Within HSE06, manganese incorporated on the silicon sublattice in beta-silicon nitride (charge -2, spin 5/2, about Cs symmetry, nucleus: Mn with 4 N at 1.97 to 1.99 Å, part of the defect and with the most spin) is found to have an atomic spin population (Voronoi partitioning) of 4.471 electrons, a spin-up minus spin-down s occupation in the atom's PAW sphere of 0.026 electrons, a PAW-sphere p spin population of the atom of 0.078 electrons and an atomic d spin population ρ_d (PAW sphere) of 4.247 electrons.
Acetylacetone (enol) adsorbed on clean Mo(110) surface (lateral cell area 1.12 nm², under 10 Pa of gas) was studied in transition-state theory on r2SCAN+rVV10, where its log10 θ_eq of the intact molecule at 250 °C, neglecting reactions equals 0.0.
The etch step *NbF3 + *F → NbF4(g) (the Nb is an adatom, and takes F from the terrace) on Nb(110) with a terrace F coverage of 3.3 nm⁻² (1.23 nm² surface cell) was studied in r2SCAN+rVV10 (remark: the initial surface has a lower form), where its zero-point correction to the activation barrier equals -0.03 eV.
Within ωB97M-V//ωB97X-D3(BJ), the gas-phase dissociative ionization e⁻ + SiH3(StBu) → SiH3⁺ + StBu + 2 e⁻ (remark: not checked against measurements) is found to have a thermochemical reaction threshold ΔE(0 K) of 11.62 eV.
Within ωB97M-V//ωB97X-D3(BJ), gaseous In(allyl)3 (name: tris(allyl)indium) is found to have a C 2p weight in the hole orbital created by vertical ionization of 86 %, an In 5p weight in the hole orbital created by vertical ionization of 6 % and a √⟨r²⟩ of the orbital emptied upon vertical ionization of 2.5 angstrom.
Within rev-vdW-DF2, Sn_Ga in free-standing monolayer GaSe (remark: such values missed their lab check) is found to have a trap level E_t − E_v (1+/0) of 1.26 eV, a donor ionization energy (1+/0) of 0.61 eV, an absolute (+1/0) transition level (vacuum level = 0) of -4.76 eV, an acceptor ionization energy (0/1-) of 1.73 eV, a trap depth E_c − E_t (0/1-) of 0.14 eV and an absolute (0/-1) transition level (vacuum level = 0) of -4.29 eV.
Within HSE06, the vacancy-hydrogen pair (V_{Hf}–H_{i}) in HfO2 (hafnia) [Pca2_1, No. 29] (global-minimum configuration found for each charge state) (remark: not checked against measurements) is found to have a lowest of the three principal elastic dipole components, charge -1, Fermi level pinned to the VBM (positive = lattice dilation) of -1.7 eV, a P_2 (principal elastic dipole components ordered P_1 ≤ P_2 ≤ P_3, positive = expansive), q = -1, E_F = E_VBM of 7.8 eV and a P_max(q = -1, E_F = E_VBM), largest eigenvalue of the elastic dipole tensor (positive = expansion) of 15.1 eV.
Within HSE06 on r2SCAN geometries, a Zn atom (bonded to 4 O; 2.96 Å from the defect) at an O vacancy holding two H (charge +2; as one H on metal and a hydroxyl; the missing O was bonded to 2 In and 2 Zn; nearest metals In at 2.2 Å, In at 2.6 Å, Zn at 2.7 Å, Zn at 3.0 Å and In at 3.8 Å) in amorphous In-Ga-Zn oxide (In:Ga:Zn = 2:1:2) (remark: such values missed their lab check; a learned potential made the glass; the structure isn't a minimum in HSE06) is found to have a ⁶⁷Zn quadrupolar coupling constant C_Q of 26.5 MHz.
a complex of two neighboring same-plane Se vacancies in a suspended monolayer of puckered SnSe was studied in r2SCAN+rVV10 (remark: one charge is never the lowest in HSE06 (negative U); such values missed their lab check), where its acceptor ionization energy (0/1-) equals 1.00 eV, its trap depth E_c − E_t (0/1-) equals 0.38 eV and its absolute (0/-1) transition level (vacuum level = 0) equals -3.65 eV.
Within DD-PBE0, N_O in amorphous In-Zn oxide (In:Zn = 1:5) (O site originally coordinated by two Zn at 2.08 and 2.08 Å and two In at 2.20 and 2.31 Å) (remark: a learned potential made the glass; not checked against measurements, and a related check on crystals missed; a single hole may be bound too weakly; one site in one model) is found to have an effective two-electron correlation energy (U_eff) of -0.26 eV.
polar orthorhombic (Pca21) Hf0.5Zr0.5O2 with Ti on 6.25% of the cation sites ((001)-oriented film at 0% epitaxial strain, biaxial, one Hf15Zr15Ti2O64 special quasirandom structure, uniform switching through the t-phase) was studied in HSE06 on r2SCAN+rVV10 geometries, where its theoretical energy band gap (at the transition state) equals 4.9 eV.
Cobalt incorporated on the gallium sublattice in monoclinic gallium(III) oxide (octahedral Ga site, neutral charge state, defect concentration 1 × 10²⁰ cm⁻³, directionally averaged) was studied in r2SCAN + T-matrix and Boltzmann transport (remark: this method missed its lab check), where its κ_L (300 K, boundary MFP 20 nm) equals 5.89 W/(m K), its κ_L (300 K, boundary MFP 100 nm) equals 9.73 W/(m K) and its κ_L (300 K, boundary MFP 1000 nm) equals 14.8 W/(m K).
Within PBE0-D3(BJ)//ωB97X-D3(BJ), the loss of H⁻ from CF3COOH on gas-phase electron attachment to leave neutral CF3CO2 (parent molecule: trifluoroacetic acid) (remark: not checked against measurements) is found to have a thermochemical reaction threshold ΔE(0 K) of 4.01 eV.
Within transition-state theory on r2SCAN+rVV10, the reaction GeH4 → GeH3* + H* (with the H going to the surface's O, opening one of the surface's Si-O bonds) on dried amorphous SiO2 with 1.4 × 10¹⁴ free OH/cm² and strained, exposed surface Si (lateral cell area 1.45 nm², under 10 Pa of gas) (remark: this method missed its lab check on sticking probabilities; one patch of a glass that a learned potential made; the slab has a lower form) is found to have an Arrhenius activation energy of the surface reaction starting from the adsorbed state at 250 °C of 1.22 eV, a log10(A / s⁻¹) for the reaction from the adsorbed state at 250 °C of 12.0, a log10 of the rate constant from the adsorbed state in s⁻¹ at 250 °C of 0.2, a log10 of the rate constant of the reverse reaction in s⁻¹ at 250 °C of -5.6 and a decadic logarithm of the reaction probability per incident molecule at 250 °C of -11.9.
an SnS-type monolayer of GeS (at +2% strain along the armchair axis with the other axis held, uniform polarization reversal at fixed lattice) was studied in r2SCAN+rVV10 (remark: not checked against measurements), where its ferroelectric switching barrier equals 669.78 meV per 4-atom cell.
Within r2SCAN+rVV10 with HSE06 band edges, lanthanum incorporated on the aluminum sublattice in B3 aluminum antimonide (chemical potentials referenced to the elemental phases) (remark: not checked against measurements) is found to have a formation energy (E_F = E_g/2) of 0.05 eV and a stable charge state q at midgap E_F of 0.00 e.